{"formula": "O-vacancy defect near the interface between SiO₂ and GaN(11̄00)", "case": "in the amorphous SiO₂, 0.7 Å away from interface 1", "xc": "HISS", "remark": "one site in one model; shallow levels aren't counted", "stable charge with the Fermi level at the VBM of GaN [e]": 2, "stable charge with the Fermi level at the CBM of GaN [e]": 0.00}